Relaxed structures from a DFT study of WCl5 adsorbed on bare α-quartz SiO2(0001), closed by siloxane bridges

They can include metastable forms and reference structures, such as a clean host or a free molecule. Learned potentials proposed many of the starting structures, and made any amorphous part.

A slab (Cl5H14O77Si35W, net moment 1 μB), relaxed in r2SCAN+rVV10 with the first 56 atoms held:
132
Lattice="12.8783 0 0 -6.4392 11.153 0 0 0 29" pbc="T T F"
O 4.898 0.035 5
H 0.004 0.703 5.009
O 0.299 1.628 5
H 8.283 2.296 5.009
O 8.578 3.221 5
H 3.683 3.89 5.009
O 3.978 4.815 5
H -0.916 5.483 5.009
O -0.621 6.408 5
H 7.363 7.076 5.009
O 7.658 8.001 5
H 2.764 8.669 5.009
O 3.058 9.595 5
H -1.836 10.263 5.009
H 6.634 0.006 5.192
H 2.035 1.599 5.192
H 10.314 3.192 5.192
H 5.714 4.786 5.192
H 1.115 6.379 5.192
H -3.485 7.972 5.192
H 4.794 9.565 5.192
O 7.541 0.274 5.441
O 2.942 1.867 5.441
O -1.658 3.46 5.441
O 6.621 5.053 5.441
O 2.022 6.647 5.441
O -2.578 8.24 5.441
O 5.701 9.833 5.441
Si 4.106 0.968 6.098
Si -0.493 2.562 6.098
Si 7.786 4.155 6.098
Si 3.187 5.748 6.098
Si -1.413 7.341 6.098
Si 6.866 8.935 6.098
Si 2.267 10.528 6.098
O 9.677 0.513 6.697
O 5.077 2.107 6.697
O 0.478 3.7 6.697
O 8.757 5.293 6.697
O 4.157 6.887 6.697
O -0.442 8.48 6.697
O -5.042 10.073 6.697
O -0.869 1.538 7.291
O 7.41 3.131 7.291
O 2.81 4.724 7.291
O -1.789 6.317 7.291
O 6.49 7.911 7.291
O 1.891 9.504 7.291
O -2.709 11.097 7.291
Si 10.744 0.739 7.89
Si 6.144 2.333 7.89
Si 1.545 3.926 7.89
Si -3.054 5.519 7.89
Si 5.224 7.113 7.89
Si 0.625 8.706 7.89
Si -3.974 10.299 7.89
O 6.544 0.879 8.455
O 1.946 2.475 8.46
O 10.222 4.066 8.456
O 5.623 5.661 8.459
O 1.029 7.253 8.452
O -3.575 8.847 8.46
O 4.713 10.442 8.455
O 10.146 1.571 9.131
O 5.556 3.168 9.135
O 0.949 4.761 9.131
O -3.645 6.354 9.133
O 4.634 7.95 9.133
O 0.035 9.54 9.135
O -4.563 11.136 9.134
Si 1.863 1.482 9.721
Si 10.135 3.071 9.715
Si 5.544 4.668 9.721
Si 0.942 6.261 9.713
Si -3.659 7.853 9.72
Si 4.626 9.45 9.717
Si 0.022 11.042 9.717
O 7.703 0.246 10.689
O 0.552 1.586 10.672
O 3.106 1.838 10.693
O 8.825 3.178 10.667
O -1.496 3.418 10.683
O 4.233 4.77 10.672
O 6.787 5.024 10.691
O -0.372 6.379 10.659
O 2.184 6.608 10.686
O 7.909 7.959 10.672
O -2.415 8.205 10.691
O 3.311 9.566 10.662
O 5.868 9.8 10.691
O -1.291 11.149 10.666
Si 7.832 0.317 12.304
Si 0.509 1.433 12.297
Si 3.233 1.912 12.309
Si 8.786 3.026 12.293
Si -1.368 3.501 12.297
Si 4.192 4.618 12.298
Si 6.914 5.099 12.307
Si -0.412 6.213 12.28
Si 2.321 6.688 12.3
Si 7.867 7.806 12.298
Si -2.287 8.283 12.306
Si 3.27 9.402 12.286
Si 5.993 9.877 12.307
Si -1.333 10.994 12.29
O 8.863 1.474 12.708
O 4.266 3.066 12.714
O -0.333 4.66 12.682
O 7.947 6.254 12.709
O 3.353 7.847 12.681
O -1.255 9.442 12.701
O -5.854 11.034 12.71
O 1.921 10.051 12.849
O 3.76 0.494 12.856
O 6.379 0.593 12.938
O -0.837 2.091 12.858
O 1.779 2.192 12.941
O 7.44 3.681 12.855
O 10.059 3.786 12.928
O 2.842 5.271 12.852
O 5.461 5.378 12.937
O -1.749 6.87 12.859
O 0.863 6.963 12.932
O 6.521 8.461 12.858
O -3.739 8.563 12.938
O 4.538 10.16 12.933
Cl 0.244 8.838 15.586
Cl 0.955 4.852 15.665
Cl 3.026 7.276 16.028
W 0.798 6.901 16.54
Cl -1.424 6.506 17.036
Cl 1.273 7.018 18.718

A slab (Cl5H14O77Si35W, net moment 1 μB), relaxed in r2SCAN+rVV10 with the first 56 atoms held:
132
Lattice="12.8783 0 0 -6.4392 11.153 0 0 0 29" pbc="T T F"
O 4.898 0.035 5
H 0.004 0.703 5.009
O 0.299 1.628 5
H 8.283 2.296 5.009
O 8.578 3.221 5
H 3.683 3.89 5.009
O 3.978 4.815 5
H -0.916 5.483 5.009
O -0.621 6.408 5
H 7.363 7.076 5.009
O 7.658 8.001 5
H 2.764 8.669 5.009
O 3.058 9.595 5
H -1.836 10.263 5.009
H 6.634 0.006 5.192
H 2.035 1.599 5.192
H 10.314 3.192 5.192
H 5.714 4.786 5.192
H 1.115 6.379 5.192
H -3.485 7.972 5.192
H 4.794 9.565 5.192
O 7.541 0.274 5.441
O 2.942 1.867 5.441
O -1.658 3.46 5.441
O 6.621 5.053 5.441
O 2.022 6.647 5.441
O -2.578 8.24 5.441
O 5.701 9.833 5.441
Si 4.106 0.968 6.098
Si -0.493 2.562 6.098
Si 7.786 4.155 6.098
Si 3.187 5.748 6.098
Si -1.413 7.341 6.098
Si 6.866 8.935 6.098
Si 2.267 10.528 6.098
O 9.677 0.513 6.697
O 5.077 2.107 6.697
O 0.478 3.7 6.697
O 8.757 5.293 6.697
O 4.157 6.887 6.697
O -0.442 8.48 6.697
O -5.042 10.073 6.697
O -0.869 1.538 7.291
O 7.41 3.131 7.291
O 2.81 4.724 7.291
O -1.789 6.317 7.291
O 6.49 7.911 7.291
O 1.891 9.504 7.291
O -2.709 11.097 7.291
Si 10.744 0.739 7.89
Si 6.144 2.333 7.89
Si 1.545 3.926 7.89
Si -3.054 5.519 7.89
Si 5.224 7.113 7.89
Si 0.625 8.706 7.89
Si -3.974 10.299 7.89
O 6.543 0.879 8.455
O 1.946 2.475 8.46
O 10.221 4.066 8.456
O 5.623 5.661 8.459
O 1.029 7.253 8.452
O -3.575 8.847 8.46
O 4.713 10.442 8.455
O 10.146 1.571 9.131
O 5.556 3.168 9.135
O 0.948 4.761 9.131
O -3.645 6.354 9.134
O 4.633 7.95 9.133
O 0.036 9.54 9.135
O -4.563 11.136 9.134
Si 1.863 1.482 9.721
Si 10.135 3.071 9.715
Si 5.544 4.668 9.721
Si 0.942 6.261 9.712
Si -3.659 7.853 9.721
Si 4.625 9.45 9.717
Si 0.022 11.041 9.718
O 7.702 0.246 10.69
O 0.552 1.586 10.672
O 3.106 1.838 10.693
O 8.825 3.177 10.668
O -1.496 3.418 10.683
O 4.233 4.769 10.672
O 6.787 5.024 10.691
O -0.372 6.378 10.659
O 2.184 6.607 10.685
O 7.909 7.959 10.672
O -2.415 8.205 10.692
O 3.311 9.567 10.661
O 5.868 9.8 10.691
O -1.291 11.149 10.667
Si 7.832 0.317 12.304
Si 0.509 1.432 12.297
Si 3.233 1.912 12.309
Si 8.786 3.025 12.293
Si -1.369 3.501 12.296
Si 4.192 4.617 12.298
Si 6.914 5.098 12.307
Si -0.411 6.213 12.28
Si 2.32 6.687 12.299
Si 7.867 7.805 12.298
Si -2.288 8.283 12.307
Si 3.27 9.401 12.286
Si 5.992 9.877 12.307
Si -1.333 10.994 12.291
O 8.863 1.474 12.709
O 4.266 3.066 12.714
O -0.333 4.66 12.682
O 7.946 6.253 12.71
O 3.354 7.847 12.679
O -1.255 9.441 12.703
O -5.855 11.034 12.71
O 1.92 10.051 12.85
O 3.76 0.494 12.856
O 6.378 0.592 12.938
O -0.837 2.091 12.858
O 1.779 2.191 12.941
O 7.44 3.68 12.856
O 10.058 3.785 12.929
O 2.841 5.271 12.852
O 5.46 5.378 12.938
O -1.75 6.87 12.859
O 0.863 6.963 12.932
O 6.521 8.461 12.858
O -3.74 8.563 12.938
O 4.537 10.159 12.932
Cl 0.23 8.819 15.597
Cl 0.937 4.84 15.672
Cl 3.018 7.26 16.007
W 0.797 6.887 16.554
Cl -1.416 6.497 17.09
Cl 1.311 7.002 18.723

A slab (Cl5H14O77Si35W, net moment 1 μB), relaxed in r2SCAN+rVV10 with the first 56 atoms held:
132
Lattice="12.8783 0 0 -6.4392 11.153 0 0 0 29" pbc="T T F"
O 4.898 0.035 5
H 0.004 0.703 5.009
O 0.299 1.628 5
H 8.283 2.296 5.009
O 8.578 3.221 5
H 3.683 3.89 5.009
O 3.978 4.815 5
H -0.916 5.483 5.009
O -0.621 6.408 5
H 7.363 7.076 5.009
O 7.658 8.001 5
H 2.764 8.669 5.009
O 3.058 9.595 5
H -1.836 10.263 5.009
H 6.634 0.006 5.192
H 2.035 1.599 5.192
H 10.314 3.192 5.192
H 5.714 4.786 5.192
H 1.115 6.379 5.192
H -3.485 7.972 5.192
H 4.794 9.565 5.192
O 7.541 0.274 5.441
O 2.942 1.867 5.441
O -1.658 3.46 5.441
O 6.621 5.053 5.441
O 2.022 6.647 5.441
O -2.578 8.24 5.441
O 5.701 9.833 5.441
Si 4.106 0.968 6.098
Si -0.493 2.562 6.098
Si 7.786 4.155 6.098
Si 3.187 5.748 6.098
Si -1.413 7.341 6.098
Si 6.866 8.935 6.098
Si 2.267 10.528 6.098
O 9.677 0.513 6.697
O 5.077 2.107 6.697
O 0.478 3.7 6.697
O 8.757 5.293 6.697
O 4.157 6.887 6.697
O -0.442 8.48 6.697
O -5.042 10.073 6.697
O -0.869 1.538 7.291
O 7.41 3.131 7.291
O 2.81 4.724 7.291
O -1.789 6.317 7.291
O 6.49 7.911 7.291
O 1.891 9.504 7.291
O -2.709 11.097 7.291
Si 10.744 0.739 7.89
Si 6.144 2.333 7.89
Si 1.545 3.926 7.89
Si -3.054 5.519 7.89
Si 5.224 7.113 7.89
Si 0.625 8.706 7.89
Si -3.974 10.299 7.89
O 6.539 0.88 8.458
O 1.944 2.474 8.458
O 10.22 4.066 8.458
O 5.627 5.66 8.452
O 1.024 7.253 8.455
O -3.573 8.848 8.46
O 4.709 10.439 8.453
O 10.154 1.573 9.134
O 5.554 3.168 9.134
O 0.954 4.761 9.133
O -3.642 6.356 9.134
O 4.637 7.946 9.135
O 0.037 9.541 9.135
O -4.571 11.133 9.131
Si 1.857 1.479 9.717
Si 10.14 3.073 9.72
Si 5.544 4.67 9.714
Si 0.939 6.261 9.717
Si -3.656 7.855 9.722
Si 4.626 9.448 9.716
Si 0.022 11.042 9.72
O 7.705 0.252 10.688
O 0.547 1.586 10.669
O 3.104 1.825 10.686
O 8.83 3.175 10.673
O -1.491 3.429 10.686
O 4.228 4.781 10.659
O 6.784 5.025 10.688
O -0.372 6.369 10.667
O 2.183 6.617 10.687
O 7.91 7.958 10.671
O -2.414 8.214 10.694
O 3.311 9.554 10.66
O 5.866 9.803 10.689
O -1.286 11.145 10.677
Si 7.836 0.319 12.302
Si 0.505 1.434 12.294
Si 3.23 1.909 12.3
Si 8.79 3.026 12.3
Si -1.366 3.508 12.302
Si 4.184 4.624 12.282
Si 6.911 5.096 12.303
Si -0.413 6.215 12.293
Si 2.31 6.692 12.301
Si 7.865 7.805 12.296
Si -2.289 8.285 12.31
Si 3.268 9.397 12.284
Si 5.99 9.878 12.305
Si -1.329 10.992 12.302
O 8.867 1.472 12.711
O 4.26 3.071 12.691
O -0.332 4.663 12.704
O 7.94 6.253 12.71
O 3.346 7.846 12.702
O -1.258 9.441 12.717
O -5.858 11.036 12.71
O 7.434 3.676 12.848
O 1.916 10.046 12.837
O 3.767 0.502 12.864
O 6.384 0.596 12.944
O -0.841 2.091 12.855
O 1.778 2.191 12.932
O 10.059 3.795 12.927
O 2.838 5.275 12.85
O 5.455 5.373 12.933
O -1.76 6.868 12.856
O 0.857 6.974 12.933
O 6.517 8.461 12.855
O -3.744 8.563 12.938
O 4.534 10.157 12.931
Cl 5.566 2.805 15.581
Cl 1.788 11.031 15.923
Cl 8.752 3.037 16.017
W 7.063 1.616 16.713
Cl 5.414 0.164 17.424
Cl 7.504 2.153 18.836

A slab (Cl5H14O77Si35W, net moment 1 μB), relaxed in r2SCAN+rVV10 with the first 56 atoms held:
132
Lattice="12.8783 0 0 -6.4392 11.153 0 0 0 29" pbc="T T F"
O 4.898 0.035 5
H 0.004 0.703 5.009
O 0.299 1.628 5
H 8.283 2.296 5.009
O 8.578 3.221 5
H 3.683 3.89 5.009
O 3.978 4.815 5
H -0.916 5.483 5.009
O -0.621 6.408 5
H 7.363 7.076 5.009
O 7.658 8.001 5
H 2.764 8.669 5.009
O 3.058 9.595 5
H -1.836 10.263 5.009
H 6.634 0.006 5.192
H 2.035 1.599 5.192
H 10.314 3.192 5.192
H 5.714 4.786 5.192
H 1.115 6.379 5.192
H -3.485 7.972 5.192
H 4.794 9.565 5.192
O 7.541 0.274 5.441
O 2.942 1.867 5.441
O -1.658 3.46 5.441
O 6.621 5.053 5.441
O 2.022 6.647 5.441
O -2.578 8.24 5.441
O 5.701 9.833 5.441
Si 4.106 0.968 6.098
Si -0.493 2.562 6.098
Si 7.786 4.155 6.098
Si 3.187 5.748 6.098
Si -1.413 7.341 6.098
Si 6.866 8.935 6.098
Si 2.267 10.528 6.098
O 9.677 0.513 6.697
O 5.077 2.107 6.697
O 0.478 3.7 6.697
O 8.757 5.293 6.697
O 4.157 6.887 6.697
O -0.442 8.48 6.697
O -5.042 10.073 6.697
O -0.869 1.538 7.291
O 7.41 3.131 7.291
O 2.81 4.724 7.291
O -1.789 6.317 7.291
O 6.49 7.911 7.291
O 1.891 9.504 7.291
O -2.709 11.097 7.291
Si 10.744 0.739 7.89
Si 6.144 2.333 7.89
Si 1.545 3.926 7.89
Si -3.054 5.519 7.89
Si 5.224 7.113 7.89
Si 0.625 8.706 7.89
Si -3.974 10.299 7.89
O 6.545 0.88 8.456
O 1.943 2.474 8.46
O 10.223 4.067 8.459
O 5.625 5.661 8.458
O 1.029 7.253 8.453
O -3.578 8.845 8.455
O 4.709 10.441 8.458
O 10.147 1.572 9.131
O 5.556 3.168 9.134
O 0.953 4.761 9.133
O -3.646 6.354 9.133
O 4.634 7.949 9.133
O 0.035 9.54 9.135
O -4.563 11.135 9.135
Si 1.862 1.481 9.722
Si 10.136 3.071 9.718
Si 5.545 4.668 9.719
Si 0.943 6.262 9.714
Si -3.661 7.854 9.718
Si 4.624 9.449 9.72
Si 0.023 11.042 9.718
O 7.704 0.243 10.69
O 0.551 1.584 10.674
O 3.105 1.838 10.692
O 8.825 3.177 10.669
O -1.498 3.417 10.689
O 4.233 4.771 10.669
O 6.788 5.024 10.69
O -0.369 6.376 10.662
O 2.181 6.617 10.689
O 7.907 7.957 10.67
O -2.417 8.213 10.685
O 3.311 9.559 10.667
O 5.866 9.801 10.693
O -1.29 11.152 10.666
Si 7.831 0.315 12.306
Si 0.508 1.431 12.299
Si 3.233 1.911 12.307
Si 8.785 3.024 12.294
Si -1.371 3.498 12.304
Si 4.192 4.616 12.293
Si 6.914 5.098 12.306
Si -0.417 6.207 12.283
Si 2.316 6.685 12.303
Si 7.868 7.805 12.296
Si -2.288 8.286 12.3
Si 3.267 9.399 12.292
Si 5.992 9.876 12.308
Si -1.332 10.993 12.29
O 8.862 1.472 12.71
O 4.267 3.065 12.71
O -0.336 4.657 12.689
O 7.946 6.254 12.711
O 3.345 7.845 12.695
O -1.253 9.44 12.697
O -5.855 11.032 12.713
O 2.842 5.268 12.845
O -1.76 6.867 12.842
O 3.76 0.493 12.855
O 6.377 0.595 12.937
O -0.839 2.086 12.861
O 1.779 2.189 12.941
O 7.439 3.68 12.856
O 10.056 3.782 12.935
O 5.46 5.378 12.936
O 0.859 6.949 12.947
O 6.521 8.46 12.858
O -3.74 8.565 12.934
O 1.918 10.05 12.853
O 4.537 10.154 12.937
Cl 1.269 4.603 15.652
Cl 0.164 8.705 15.683
Cl 2.9 7.24 15.973
Cl -1.445 6.063 16.063
W 0.735 6.653 16.464
Cl 0.783 6.645 18.653

A slab (Cl5H14O77Si35W, net moment 1 μB), relaxed in r2SCAN+rVV10 with the first 56 atoms held:
132
Lattice="12.8783 0 0 -6.4392 11.153 0 0 0 29" pbc="T T F"
O 4.898 0.035 5
H 0.004 0.703 5.009
O 0.299 1.628 5
H 8.283 2.296 5.009
O 8.578 3.221 5
H 3.683 3.89 5.009
O 3.978 4.815 5
H -0.916 5.483 5.009
O -0.621 6.408 5
H 7.363 7.076 5.009
O 7.658 8.001 5
H 2.764 8.669 5.009
O 3.058 9.595 5
H -1.836 10.263 5.009
H 6.634 0.006 5.192
H 2.035 1.599 5.192
H 10.314 3.192 5.192
H 5.714 4.786 5.192
H 1.115 6.379 5.192
H -3.485 7.972 5.192
H 4.794 9.565 5.192
O 7.541 0.274 5.441
O 2.942 1.867 5.441
O -1.658 3.46 5.441
O 6.621 5.053 5.441
O 2.022 6.647 5.441
O -2.578 8.24 5.441
O 5.701 9.833 5.441
Si 4.106 0.968 6.098
Si -0.493 2.562 6.098
Si 7.786 4.155 6.098
Si 3.187 5.748 6.098
Si -1.413 7.341 6.098
Si 6.866 8.935 6.098
Si 2.267 10.528 6.098
O 9.677 0.513 6.697
O 5.077 2.107 6.697
O 0.478 3.7 6.697
O 8.757 5.293 6.697
O 4.157 6.887 6.697
O -0.442 8.48 6.697
O -5.042 10.073 6.697
O -0.869 1.538 7.291
O 7.41 3.131 7.291
O 2.81 4.724 7.291
O -1.789 6.317 7.291
O 6.49 7.911 7.291
O 1.891 9.504 7.291
O -2.709 11.097 7.291
Si 10.744 0.739 7.89
Si 6.144 2.333 7.89
Si 1.545 3.926 7.89
Si -3.054 5.519 7.89
Si 5.224 7.113 7.89
Si 0.625 8.706 7.89
Si -3.974 10.299 7.89
O 6.546 0.882 8.46
O 1.953 2.475 8.454
O 10.223 4.066 8.458
O 5.624 5.661 8.458
O 1.024 7.253 8.458
O -3.571 8.848 8.457
O 4.705 10.439 8.454
O 10.156 1.574 9.135
O 5.548 3.167 9.131
O 0.952 4.759 9.133
O -3.644 6.356 9.133
O 4.627 7.946 9.132
O 0.036 9.542 9.134
O -4.565 11.135 9.133
Si 1.867 1.484 9.716
Si 10.142 3.075 9.72
Si 5.54 4.666 9.717
Si 0.941 6.259 9.718
Si -3.653 7.856 9.72
Si 4.619 9.446 9.714
Si 0.024 11.042 9.721
O 7.706 0.241 10.693
O 0.552 1.6 10.66
O 3.109 1.833 10.69
O 8.831 3.178 10.671
O -1.493 3.433 10.69
O 4.229 4.774 10.67
O 6.785 5.014 10.685
O -0.368 6.365 10.671
O 2.188 6.61 10.686
O 7.914 7.969 10.669
O -2.408 8.207 10.69
O 3.311 9.56 10.668
O 5.867 9.792 10.681
O -1.288 11.147 10.671
Si 7.835 0.319 12.309
Si 0.51 1.438 12.284
Si 3.235 1.911 12.305
Si 8.79 3.026 12.297
Si -1.366 3.505 12.306
Si 4.193 4.621 12.294
Si 6.918 5.095 12.3
Si -0.409 6.212 12.296
Si 2.315 6.691 12.3
Si 7.878 7.805 12.294
Si -2.28 8.284 12.305
Si 3.272 9.403 12.293
Si 6 9.876 12.292
Si -1.329 10.993 12.297
O 8.868 1.474 12.71
O 4.265 3.07 12.709
O -0.331 4.66 12.709
O 7.957 6.25 12.684
O 3.348 7.849 12.697
O -1.249 9.441 12.708
O -5.846 11.036 12.681
O 3.764 0.496 12.86
O 6.381 0.598 12.938
O -0.838 2.086 12.851
O 1.78 2.19 12.934
O 7.441 3.68 12.856
O 10.06 3.785 12.937
O 2.85 5.281 12.861
O 5.465 5.381 12.931
O -1.754 6.868 12.858
O 0.863 6.971 12.934
O 6.53 8.464 12.858
O -3.734 8.568 12.933
O 1.928 10.057 12.86
O 4.55 10.152 12.935
Cl 4.782 7.453 15.609
Cl -5.121 10.119 15.719
Cl 7.937 6.928 16.006
W 6.422 8.57 16.617
Cl 4.936 10.224 17.241
Cl 6.815 8.117 18.769
